MS2 predicts that a neutral Ge vacancy in Mg2GeO4 [Fd-3m] (28-atom cell) has a calculated gap between the highest occupied and lowest unoccupied levels of 0.000 eV.
DFT-PBE gives neutral interstitial Li (Li(i)) in tetragonal Ga2 P1 Sb1 [P-4m2] (32-atom cell) a calculated gap between the highest occupied and lowest unoccupied levels of 0.000 eV.
hybrid DFT (HSE06) predicts that a neutral vacancy on the O sublattice (V(O)) (site 3 of 4) in monoclinic Cr1 O5 Pb2 [C2/m] (32-atom cell) has a calculated gap between the highest occupied and lowest unoccupied levels of 2.083 eV, a net spin magnetic moment per cell of 2 μB and a maximum spin magnetic moment on a single atom of 0.775 μB.
DFT-PBE predicts that In-site Pb (Pb(In)) (next to 1 S and 3 Se) in a sheet of In2 S1 Se2 (12.5% Pb) (remark: doubtful: the moment doesn't fit the electron count, so bands are partly filled on this k-mesh) has a calculated gap between the highest occupied and lowest unoccupied levels of 0.000 eV.